{"compound": "EtSH adsorbed on fluorinated anatase TiO2(001), with 4.7 terminal F per nm²", "system": "intact molecule, surface coverage 0.78 nm^-2", "method": "r2SCAN+rVV10", "remark": "the real surface's reconstruction is left out", "shortest adsorbate–surface S–Ti distance [Å]": 2.60, "largest change in sulfur-carbon bond length on adsorption [Å]": 0.014}